DFT results

Ca and Nb co-doped wurtzite GaN (4.17% and 2.08% of cation sites, respectively), cell and ions relaxed to zero stress, one Ga45Ca2NbN48 SQS cell, single ferroelectric domain; r²SCAN+rVV10 (remark: not checked against measurements); elastic constant C11: 334 GPa; elastic constant C12: 134 GPa; elastic constant C13: 104 GPa; elastic constant C33: 355 GPa; elastic constant C44: 88 GPa